{"compound": "L-SbOF", "space_group": "Pnma", "system": "121Sb Mössbauer spectrum", "method": "r²SCAN+rVV10", "isomer shift (IS) at the Sb site relative to InSb [mm/s]": -4.54, "quadrupolar coupling constant at the Sb nucleus [mm/s]": 16.72, "electric field gradient Vzz at Sb [×10²¹ V/m²]": -38.1, "asymmetry parameter of the electric field gradient at Sb": 0.16}
{"compound": "Cu1 Pd3 Sb1", "space_group": "P2_1/m", "method": "DFT-r2SCAN", "DOS(EF) (with SOC) [per eV per atom]": 0.28}